Compound & Method & Remark & Energy relative to the fluorite phase [meV atom⁻¹] \\
\hline
tetragonal hafnium dioxide & MACE-MPA-0+D3(BJ) (machine-learned potential) & - & -18.75 \\
t-zirconium oxide & rSCAN & doubtful: it includes the strain energy of another functional's geometry & -33.73 \\